1. bare cubic TaN(100), distorted, in the lower form that is left once adsorbed SiF2 is removed: r2SCAN+rVV10 (remark: the thin slab distorts; the surface is metastable, as it has a lower form) work function 4.1 eV
2. pristine TiN (100) facet, C atom (bonded to 3 H and N; one of 6 alike) of intact adsorbed ZrCp(NMe2)3, adsorbed at an areal density of 0.86/nm²: r2SCAN ΔSCF on r2SCAN+rVV10 geometries (remark: not checked against measurements) initial-state part of the C 1s shift (relative to C bonded to 3 H and N in gaseous ZrCp(NMe2)3, after adding the adsorbate-free surface's work function) 0.48 eV
3. anatase TiO2 (I41/amd) with F on 0.781% of the O sites (4.6×10²⁰ cm⁻³), periodic array of neutral dopants, at the undoped r2SCAN lattice, no spin-orbit coupling: r2SCAN (remark: not checked against measurements) rms electron–defect scattering matrix element of the dopant multiplied by supercell volume Ω, for q = 0.66 Å⁻¹ at 0.12 eV from the conduction band edge 6 eV Å³
4. α-PdCl<sub>2</sub> (110), reaction PdI* + Cl* + HI(g) → PdI2* + HCl(g) at a top Pd atom (originally bonded to 4 Cl), cell area 1.55 nm²: r2SCAN+rVV10 (remark: not checked against measurements) ΔE<sub>uptake</sub> of the ligand -0.68 eV
5. stibnite diantimony trisulfide (Pnma, orthorhombic), W<sub>i</sub> center: r2SCAN+rVV10 with HSE06 band edges (remark: a lower state may be missing; spin-orbit coupling matters here, and is left out; less sure for a partly filled d or f shell; an unsure finite-size correction) charge-state transition level (+6/+5) referenced to the VBM 0.77 eV, charge-state transition level (+6/+5) under the CBM 1.06 eV
6. O vacancy close to the GaN(0001)/HfO<sub>2</sub> interface, a-HfO<sub>2</sub>/GaN(0001) Ga-face, interface 1, 3.3 Å into the a-HfO<sub>2</sub>, site bonded to 4 Hf, E<sub>F</sub> = E<sub>VBM</sub>(GaN), O<sub>2</sub> molecule reference: r2SCAN (remark: one site in one model; not checked against measurements) formation energy (q = +1) 4.34 eV, formation energy (q = -1) 9.97 eV
7. a-SiO<sub>2</sub> (4.1 F/nm²), etch step (*O)2SiF2 + ClF3(g) → (*O)SiF3 + *OClF2 (ClF3 breaking the Si-O back bond), 1.45 nm² slab cell, reaction at the Si with starting bonds of 1.56 and 1.58 Å to F and 1.60 and 1.61 Å to O, of which the 1.61 Å one is cleaved: r2SCAN+rVV10 (remark: one edge is a state of the slab's back; one patch of a glass that a learned potential made; one site of one small amorphous model; the surface is metastable, as it has a lower form) highest occupied orbital energy of the initial slab on the absolute vacuum scale -8.85 eV, E<sub>LUMO</sub> (slab, before reaction, vs. vacuum) -2.36 eV
8. β-Si<sub>3</sub>N<sub>4</sub>(0001) with 6.0 NH<sub>2</sub>/nm² and 6.0 NH/nm², band of the rock of CH2 bonded to two C (mixed with the bend of CH bonded to two C and Ru; the lower in wavenumber of 2 such; one mode per cell) at the reacting site after the step Ru(chd)(CO)3 → Ru(chd)(CO)2* + CO (chd = 1,3-cyclohexadiene), simulation cell of 1.5 nm²: rev-vdW-DF2 (remark: not checked against measurements; the product may have lower forms) IR band intensity per simulation cell (electric field along the surface normal) 8.9 km/mol
9. Al(C<sub>2</sub>H<sub>5</sub>)Cl(ads) → AlCl(ads) + C<sub>2</sub>H<sub>5</sub>(ads) on Al-terminated ZrAl3-type ZrAl<sub>3</sub>(110): optB88-vdW//rev-vdW-DF2 (remark: this method puts whole depositions too far uphill) ΔE of reaction with adsorbates at infinite separation 0.40 eV
10. amorphous Y<sub>2</sub>O<sub>3</sub> with one added Cu atom, defect charge 0, ensemble average over cells: r2SCAN (remark: a learned potential made the glass; charge or spin leaves the guest in some cells) Bader charge on the copper (Cu) atom at the migration transition state 0.30 e
11. a-InGaZnO<sub>4</sub> (low density, 4.75 g/cc), O atom (of a hydroxyl; neighbours Ga at 1.87 Å (which has 4 O), In at 2.21 Å (6 O); H at 0.964 Å; 0.96 Å from the defect) at interstitial H (charge +1; as a hydroxyl; nearest metals Ga at 2.4 Å, In at 2.7 Å, Ga at 3.3 Å, Zn at 3.5 Å and Ga at 3.7 Å), broadening of 1 eV, energy axis shifted so the ZnO peak matches experiment: LAK with a full core hole on r2SCAN geometries (remark: such values missed their lab check; a learned potential made the glass) oxygen K-edge XAS onset (0.25 Mb cross-section threshold) 533.44 eV, centre of gravity of the oxygen K-edge X-ray absorption spectrum over 528–548 eV 539.19 eV, O K-edge XAS peak position (1st of 2 peaks) 535.7 eV, O K-edge XAS peak position (peak 2 of 2) 540.9 eV
12. zirconium(IV) oxide (P2<sub>1</sub>/c, monoclinic), monoclinic baddeleyite phase, a < b < c, β = 99°, sheared on the (011) plane in the [100] direction, other stresses relaxed to zero: HSE06 on r2SCAN geometries (remark: on a coarse k-mesh that may miss the band edges) E<sub>g</sub> at σ<sub>max</sub>(r2SCAN) 5.25 eV
13. diamond cubic Si (Fd-3m), Pt on Si's site next to S on Si's site, net spin 1 μB at charge +1 and 2 μB at charge 0: HISS (remark: the spin is unsure; from an extrapolated curve; such barriers missed their lab check, and real ones can be far lower) classical thermal barrier for electron capture from the 1D configuration-coordinate model, starting charge state +1 0.46 eV, classical activation energy for hole capture at charge 0, from the CC diagram 0.87 eV
14. gas-phase dissociative ionization e⁻ + SbCl2(OSiMe3) → SbCl(OSiMe3)⁺ + Cl + 2 e⁻: CCSD(T)//ωB97X-D3(BJ) (remark: not checked against measurements) thermochemical threshold at 0 K 10.94 eV
15. hafnon (hafnium(IV) silicate), Ti<sub>Hf</sub>-P<sub>Si</sub> pair, charge -3, spin 1, about C1 symmetry, nucleus: Si with 4 O at 1.65 to 1.74 Å and 1 P at 2.33 Å, 3.53 Å from the atom with the most spin: DD-PBE0 on HSE06 geometries Voronoi atomic spin population ρ 0.005 electrons
16. reaction Ta(N(CH3)2)2* → Ta(N(CH3)2)* + N(CH3)2* on Al-terminated Al3Ta(110) precovered with 17.2 Al per nm², A = 1.4 nm²: harmonic transition-state theory on r2SCAN+rVV10//rev-vdW-DF2 (remark: the same calculation in rev-vdW-DF2 missed its lab check on clean surfaces' barriers; a lower path, on which other bonds change too, may exist) 200 °C forward rate constant, log10(k/s⁻¹) 2.9, 300 °C forward rate constant, log10(k/s⁻¹) 4.7, 400 °C forward rate constant, log10(k/s⁻¹) 6.0
17. tetragonal (P42/nmc) HfO2 with Sc on 12.5% of the cation sites and compensating vacancies on 3.12% of the O sites, clamped to the polar phase's (001) plane at 0% biaxial strain, in its own lowest orientation, one quasi-random Hf28Sc4O62 cell: r2SCAN (remark: not checked against measurements; the tetragonal cell is distorted, and is tetragonal only on average) pseudocubic lattice parameter, shortest axis 5.041 Å, middle pseudocubic lattice parameter 5.073 Å, longest edge of the pseudocubic cell 5.220 Å
18. fluorinated α-Al<sub>2</sub>O<sub>3</sub>(0001) with 15.3 F/nm², ligand transfer F* + Al(C2H5)3 → C2H5* + AlF(C2H5)2, which hands C2H5 to a top Al atom (originally bonded to 3 O and 3 F), cell area 1.37 nm²: r2SCAN+rVV10 r(C-Al) at the TS, bond formed 2.13 Å, r(Al-F) at the TS, bond formed 2.05 Å, Al-C separation at the saddle point (bond broken in the reaction) 2.13 Å, F-Al separation at the saddle point (bond broken in the reaction) 1.76 Å, lower bound on the imaginary frequency of the first-order saddle point 93 cm^-1
19. conversion of adsorbed (CH<sub>3</sub>)<sub>3</sub>CNH<sub>2</sub> to adsorbed CH<sub>3</sub>C(CH<sub>2</sub>)(CH<sub>3</sub>)NH<sub>2</sub> plus adsorbed hydrogen on Rh(111) covered beforehand by 1.3 hfac per nm², 1.57 nm² cell, hfac: hexafluoroacetylacetonate: harmonic transition-state theory on r2SCAN+rVV10//rev-vdW-DF2 (remark: the same calculation in rev-vdW-DF2 missed its lab check on clean surfaces' barriers; the slab's lower magnetic state isn't used; may be too fast, as any rise to the separated fragments isn't counted) 200 °C forward rate constant, log10(k/s⁻¹) 7.8, 300 °C forward rate constant, log10(k/s⁻¹) 8.7, 400 °C forward rate constant, log10(k/s⁻¹) 9.4
20. hexagonal boron nitride, V<sub>N</sub>-C<sub>B</sub> pair, at the measured lattice, charge -1, spin 1/2, about C1 symmetry, nucleus: B with 2 N at 1.41 to 1.45 Å and 1 C at 1.55 Å, 1.55 Å from the atom with the most spin: DD-PBE0 on HSE06 geometries (remark: this charge is never the stable one) isotropic hyperfine parameter a for ¹¹B -17.9 MHz, A<sub>dip</sub>(¹¹B) (A∥ = A<sub>iso</sub> + 2A_dip) 3.39 MHz, ¹¹B quadrupolar coupling constant C<sub>Q</sub> 4.02 MHz, Voronoi atomic spin population ρ 0.070 electrons
21. HfO<sub>2</sub>(-111) (monoclinic, hydroxylated, 2.3 terminal OH nm⁻² + 2.3 bridging OH nm⁻²), N atom (bonded to 2 C and Si, and to Hf of the surface) of intact adsorbed SiH2(NMe2)2, adsorbed at an areal density of 0.76/nm²: r2SCAN+rVV10 (remark: a bond of the surface opens) minimum bond distance r<sub>min</sub>(N–C) 1.48 Å, length of the longest nitrogen–carbon bond 1.49 Å, internuclear distance of the nitrogen-silicon bond 1.82 Å, distance from adsorbate N to the bonded surface Hf atom 2.44 Å, vertical offset Δz from the highest non-H atom of the pre-adsorption surface 0.4 Å
22. H-Ge(111) surface with each top Ge atom singly terminated, etch step (*Ge)GeF3 → *GeF + GeF2(g) (GeF2 leaving; once the site has reacted with 2 HF), in-plane cell area of 1.25 nm²: HSE06-D3(BJ)//r2SCAN+rVV10 with a ωB97M-V cluster correction (remark: r2SCAN+rVV10 missed its lab check on barriers) activation energy E<sub>a</sub> 1.13 eV, effective barrier (largest energy rise from an earlier to a later state along the pathway, including desorption) 1.13 eV
23. free-standing (-111) slab of monoclinic (P21/c) ZrO<sub>2</sub> with 6 cation layers, bare surfaces, 1 Y_Zr paired with 1 H_i per 44 Å² of cell area, dopants in the surface cation layer: r2SCAN on r2SCAN+rVV10 geometries (remark: the same calculation in r2SCAN+rVV10 missed its lab check) segregation energy relative to the middle of the film (negative = favorable) -1.586 eV per Y
24. self-trapped holes (a peroxide at charge +2) in amorphous In-Ga oxide (In:Ga = 1:5), on atoms within a few Å of an O site at the top of the valence band, originally bonded to Ga at 1.77 Å, Ga at 1.78 Å: HSE06 (relaxed in HSE06) (remark: a learned potential made the glass; not checked against measurements, and a related check on crystals missed; one site in one model) effective electron–electron correlation energy U -0.51 eV